Computed values

- HfSn2SiO8 in Pmmn, No. 59: r²SCAN (remark: doubtful: a label or description may not fit the structure that was computed) energy difference ΔE with respect to the Immm ordered configuration -20.17 meV atom⁻¹
- Li2RuO3 (lithium ruthenate) in C2/m, No. 12: GGA-PBEsol (remark: doubtful: a label or description may not fit the structure that was computed) energy difference ΔE with respect to the Immm ordered configuration -13.57 meV atom⁻¹